{"compound": "silicon (Si)", "space_group": "Fd-3m", "system": "sulfur replacing silicon at the Shockley partial of 90° character, Burgers vector 1/6⟨112⟩, line along ⟨110⟩, glide plane (111), core structure: glide set, with the single-period reconstruction, one defect per 15.4 Å of line", "method": "r²SCAN", "shortest interatomic distance from S in the bulk crystal (charge state +1) [angstrom]": 2.44, "Löwdin charge of S in the bulk, charge state +1 [e]": -0.08, "Hirshfeld magnetic moment of S in the bulk in charge state +1 [Bohr magnetons]": 0.06}